First-principles data

| compound | symmetry | case | functional | result |
|---|---|---|---|---|
| NaLi3Sr2S4 | Cm, monoclinic | on the lattice of NaLi3Sr2Se4 | r2SCAN meta-GGA | mean distance to the closest neighbouring atom 2.703 Å; average distance from the S site to its first coordination shell 2.857 Å |
| HfNiSi4 | R-3m, rhombohedral | on the lattice of TiNiSi4 | r2SCAN meta-GGA | mean distance to the closest neighbouring atom 2.317 Å; mean Hf-site bond distance (CN = 8) 2.678 Å |
| Cs2Sr2PBi | P4mm | +3% biaxial strain in the (100) plane, other dimensions held | r2SCAN meta-GGA | mean distance to the closest neighbouring atom 3.444 Å; shortest center-to-vertex distance in the Cs coordination polyhedron 3.858 Å; first-shell Cs bond distance (max.) 4.835 Å |
| PbHg4S4Se | R3m, rhombohedral | on the lattice of CdHg4S4Se | r2SCAN meta-GGA | mean distance to the closest neighbouring atom 2.560 Å; mean Pb-site bond distance (CN = 4) 2.861 Å |
| Hf4SnPbAs6 | I-42m | +1.6% biaxial strain in the (100) plane, other dimensions held | DFT (PBEsol) | mean distance to the closest neighbouring atom 2.772 Å; shortest center-to-vertex distance in the Sn coordination polyhedron 2.704 Å; first-shell Sn bond distance (max.) 3.030 Å |
| Ti3N2 | R-3c, rhombohedral | on the lattice of Zr3N2 | r2SCAN meta-GGA | mean distance to the closest neighbouring atom 2.269 Å; mean Ti-site bond distance (CN = 4) 2.276 Å |
| Ti4Al3 | P6/mmm, hexagonal | +4.5% shear strain between [1-100] and [0001] | r2SCAN meta-GGA | mean distance to the closest neighbouring atom 2.559 Å; shortest center-to-vertex distance in the Al coordination polyhedron 2.574 Å; first-shell Al bond distance (max.) 2.937 Å |
| RbRhTe2 | P-3m1 | on the lattice of KRhTe2 | r2SCAN meta-GGA | mean distance to the closest neighbouring atom 2.897 Å; mean Rb-site bond distance (CN = 14) 3.822 Å |